Q: What does PBE0-D3(BJ) give for gaseous Mo(OtBu)4 (remark: a ground state's spin is unsure)?
A: The d(Mo-O), centre to ligand is 1.855 Å, the q_IAO of the central Mo is 1.27 e and the net Bader charge on the Mo center is 2.13 e.

Q: What does r2SCAN ΔSCF on r2SCAN+rVV10 geometries give for a C atom (in C6H19AlN3; bonded to 3 H and N; C-N 1.45 Å; one of 4 alike) of reacted Al(NMe2)3 (turned into C6H19AlN3 (with H from the slab, on Al and O)) on a-Al2O3 (7.2 OH/nm²) (θ = 0.90 nm⁻²) (remark: not checked against measurements; one small patch, and a learned potential made the glass; the surface is metastable, as it has a lower form; other products may be lower)?
A: The ΔEB(C 1s) relative to C bonded to 3 H and N in Al(NMe2)3(g) is 0.15 eV, the initial-state part of the C 1s shift (relative to C bonded to 3 H and N in gaseous Al(NMe2)3) is 0.89 eV and the final-state (screening) part of the C 1s shift (relative to C bonded to 3 H and N in gaseous Al(NMe2)3) is -0.74 eV.

Task: estimate the HSE result for Ti at an interstitial site in sinoite (Si2ON2) (remark: a lower state may be missing; less sure for a partly filled d or f shell; the host's gap may be too narrow; this method missed its lab check).
Answer: ε(2+/3+) − Ev 0.81 eV, Ec − ε(2+/3+) 5.79 eV, ε(+/2+) − Ev 3.76 eV, Ec − ε(+/2+) 2.83 eV, ε(2-/-) − Ev 5.30 eV and Ec − ε(2-/-) 1.30 eV

Task: estimate the PW6B95-D3(BJ)//ωB97X-D3(BJ) result for an intermediate of the gas-phase ligand exchange Nb((CH3)3CN)(N(CH3)2)3 + SiH2Cl2 → Nb((CH3)3CN)(N(CH3)2)2Cl + SiH2ClN(CH3)2 (singlet, with both the old and the new bonds, off the path) (remark: not checked against measurements).
Answer: enthalpy at 298 K with respect to the infinitely separated reactants -46.4 kJ mol⁻¹

Task: estimate the ωB97M-V/SMD//B3LYP-D4 result for the first intermediate in the aqueous cleavage of the Si-Si bond of SiH(NH2)2-SiH3 (a cluster model of silicon-rich nitride) by OH⁻ (3 further explicit waters, etchant at 1 mol/L, associative path; at this point: adduct).
Answer: Wiberg index of the scissile Si–Si bond to the leaving group 0.87, intrinsic atomic orbital partial charge on the central silicon atom 1.18 e, IAO charge q(Si) of the leaving atom 0.24 e and Si–O Wiberg index for the newly created bond 0.46

Q: What does GGA-PBEsol give for a single Ni adatom on α-cristobalite SiO2(101) with 4.9 single silanols per nm² (unreacted with the surface) (remark: the same calculation in r2SCAN+rVV10 missed its lab check)?
A: The energy required to remove the adatom from the surface to vacuum as a free atom is 2.03 eV.

Task: estimate the harmonic transition-state theory on r2SCAN+rVV10//rev-vdW-DF2 result for the reaction Mo((CH3)3CN)2(N(CH3)2)2* → Mo(CH3C(CH2)(CH3)N)((CH3)3CN)(N(CH3)2)2* + H* on Mo(110) precovered with 11.4 Si per nm² (A = 1.75 nm²) (remark: the same calculation in rev-vdW-DF2 missed its lab check on clean surfaces' barriers; may be too fast, as any rise to the separated fragments isn't counted).
Answer: log10 of the reactive uptake coefficient per gas-surface collision at T = 300 °C 0.0

Q: What does PBEsol on r2SCAN geometries give for Mo on Al's site in CuAl2 (I4/mcm) (remark: not checked against measurements)?
A: The E_sol(Mo), μ_Mo = E_bulk(Mo), μ_Al = E_bulk(Al) is 0.87 eV.

Q: What does r2SCAN on r2SCAN+rVV10 geometries give for a substrate-free ZrO2 film 8 cation layers thick, cut parallel to the (110) plane of the cubic Fm-3m crystal (H2O uptake: 2 per 36 Å² per face) (remark: not checked against measurements)?
A: The bulk energy difference ΔE, parent phase minus monoclinic (P21/c) phase is 167.6 meV per cation.

Task: estimate the harmonic free energies on rev-vdW-DF2 result for an overlayer of N atoms on HfSi(210) (Si termination, b < c < a) (A = 1.07 nm²) (remark: not checked against measurements; rough, and ignores reactions; a lower bound, as no denser layer was counted).
Answer: equilibrium coverage at 200 °C and 10 Pa N2 15.9 per nm², equilibrium coverage at 300 °C and 10 Pa N2 15.9 per nm² and equilibrium coverage at 400 °C and 10 Pa N2 15.9 per nm²

Task: estimate the binary-encounter-Bethe (BEB) theory on Hartree-Fock orbitals with an ωB97M-V threshold result for gaseous Al(CF3)2 (name: bis(trifluoromethyl)aluminium) (remark: not checked against measurements).
Answer: peak electron-impact TICS 10.8 Å² and electron ionization (EI) cross-section peak energy 112 eV

Q: What does LDA give for zirconium-doped, cation-deficient Al0.75Sc0.25N, hexagonal BN-like polymorph with planarity enforced, 18.8% dopant and 6.25% compensating vacancies on cation sites (unstressed, disorder represented by a single Al24Sc12Zr9N48 quasirandom cell) (remark: not checked against measurements)?
A: The relative energy with respect to the wurtzite phase is 20.4 meV per formula unit.

Q: What does PBE0-D3(BJ)/SMD//B3LYP-D4 give for the attack of aqueous F⁻ on the oxide of SiGe (modeled by the GeF3-OSiH3 cluster) with rupture of the Ge–O bond (explicit solvation by 3 further H2O, 1 mol dm⁻³ etchant, by an associative mechanism) (remark: this method missed its lab check)?
A: The Gibbs free energy of activation ΔG‡ at 25 °C for the greatest climb from the reactants or any previously reached minimum is 41.7 kJ mol⁻¹ and the log10 of the Eyring rate constant per bond (s⁻¹) at 25 °C and 1 M etchant is 5.5.

Task: estimate the PBEsol ΔSCF on r2SCAN+rVV10 geometries result for an O atom (in CH3O; bonded to C, and to Hf of the surface; accepting 2 H bonds from O) of reacted SiMe3(OMe) (split into C3H9Si (on O) and CH3O (on Hf)) on hydroxyl-covered monoclinic HfO2(-111) with OH densities of 2.3 nm⁻² (terminal) and 2.3 nm⁻² (bridging) (θ = 0.76 nm⁻²) (remark: its lab check passed, but had no case like this; other products may be lower).
Answer: binding energy Eb of the oxygen 1s level with respect to the vacuum level of the surface without adsorbates (calibrated to one measured line) 536.22 eV and EB(O 1s) − EB(substrate O 1s) 0.87 eV

Q: What does r2SCAN+rVV10 give for a freestanding (011)-oriented Hf0.5Zr0.5O2 thin film 8 cation layers thick, cut from the ferroelectric orthorhombic Pca2_1 phase (polar axis c, Hf and Zr in alternate planes, with 2 × (F⁻ added on the positive face and O replaced by F on the negative face) per 37 Å² cell, faces named by its polarization as cut) (remark: not checked against measurements; the film left that phase as it relaxed, and what it became depends on the search; rough, as the bare film leaves this phase)?
A: The total-energy change from the pristine slab per charge pair introduced at the surfaces, with HF as reactant and H2O as product (negative = exothermic) is -2.022 eV.

Q: What does GGA-PBEsol give for the band of the Mo-F stretch of F bonded to Mo (2 modes per cell) at the reacting site after the step N-MoF5* + N2H4 → N-MoF4(NHNH2)* + HF (earlier: MoF6 binds at N-H and loses F as HF; one surface proton had also moved) on β-Si3N4(0001) functionalized with NH2 at 6.0/nm² and NH at 6.0/nm² (simulation cell of 1.5 nm²) (remark: not checked against measurements; the product may have lower forms; less sure, as it couples to atoms that were held)?
A: The IR intensity per cell from the dynamic dipole normal to the surface is 1.5 km/mol.

Q: What does r²SCAN give for Zn/W co-substituted wurtzite AlN with cation-site fractions of 25% Zn and 8.33% W (0 GPa, Al32Zn12W4N48 quasirandom supercell, single configuration, one polar domain) (remark: the same calculation in r2SCAN+rVV10 missed its lab check; the gap is narrow, which makes responses unsure)?
A: The piezoelectric strain constant d33 is 5.5 pm/V, the piezoelectric strain constant d31 is -2.1 pm/V, the piezoelectric strain constant d15 is -2.7 pm/V and the film piezoelectric modulus d33,f under substrate clamping, along c is 4.11 pm/V.

Q: What does rev-vdW-DF2//r2SCAN+rVV10 give for the reaction Mo(C6H6)2 → Mo(C6H6)* + C6H6 on a-Ta2O5 (4.7 OH/nm²) (supercell area of 1.27 nm²) (remark: not checked against measurements; a structure isn't fully relaxed; one patch of a glass that a learned potential made; the slab has a lower form)?
A: The reaction energy between isolated reactants and isolated products is 1.75 eV and the energy of the separated products relative to the separated reactants, with surface annealing is 1.19 eV.

Task: estimate the ωB97X-D3(BJ) result for gaseous SnOF⁻ (singlet, anion of: fluorooxotin).
Answer: Hirshfeld charge of the tin atom 0.09 e, Hirshfeld charge of the oxygen atom -0.66 e and Hirshfeld charge of the fluorine atom -0.43 e

Q: What does HSE give for the O_N substitution in the TiN(001)/amorphous ZrO2/TiN(001) sandwich containing 5.2 extra O per nm² (interface 1, first electrode layer from the oxide, 5 titanium neighbours, N = 8.6×10¹³ cm⁻²) (remark: one site in one model; only its sign was checked against measurements)?
A: The ΔΦe, positive for increasing effective work function is -0.02 eV.

Q: What does GGA-PBEsol give for O-deficient orthorhombic Pca2_1 HfO2 with uncompensated vacancies on 1.56% of the O sites (film orientation: (001), biaxial strain: 0%, cell: Hf32O63) (remark: not checked against measurements)?
A: The mean static dielectric constant at fixed strain is 22.3, the static relative permittivity εr along the film normal at constant strain is 22.2, the ⟨ε∞⟩ is 5.33, the ε11^S (static, a = long axis) is 20.1, the static dielectric constant along b at fixed strain is 24.7 and the static dielectric constant along the polar c axis at fixed strain is 22.2.

Task: estimate the PW6B95-D3(BJ)//ωB97X-D3(BJ) result for the gas-phase reaction Al(CH3)3 + Si(NH2)4 → Al(CH3)2(NH2) + Si(CH3)(NH2)3 (second reactant: a molecular model of an amino group; surface modeled: silicon nitride) (remark: not checked against measurements).
Answer: ΔH‡(298 K) relative to separated reactants on the singlet surface 23.4 kJ mol⁻¹

Q: What does r2SCAN+rVV10 give for Y/Ta co-substituted Pca2₁ HfO2 (Y on 12.5% of cation sites, Ta on 12.5% of cation sites) (unstressed, disorder represented by a single Hf24Y4Ta4O64 quasirandom cell)?
A: The mean Y charge state from Bader partitioning, positive for electron loss is 2.25 e, the mean Hf charge state from Bader partitioning, positive for electron loss is 2.73 e, the mean Ta charge state from Bader partitioning, positive for electron loss is 3.03 e and the mean O charge state from Bader partitioning, positive for electron loss is -1.35 e.

Q: What does r2SCAN+rVV10 give for the monoclinic polymorph of Hf0.5Zr0.5O2 (space group P21/c) (lattice-matched to the polar phase's (101) plane under +2% biaxial strain, own minimum-energy orientation, cation disorder from a single Hf16Zr16O64 SQS)?
A: The β angle is 94.6 deg, the V per cation is 32.79 Å^3 and the (σxx + σyy)/2 with z along the plane normal, tensile positive is -10.9 GPa.